When TaI<sub>5</sub> on Si-terminated TaSi<sub>2</sub>(10-12) with 13.8 H atoms per nm² preadsorbed (1.53 nm² cell) is calculated with rev-vdW-DF2, the longest tantalum-iodine bond length in the adsorbate is 2.73 Å.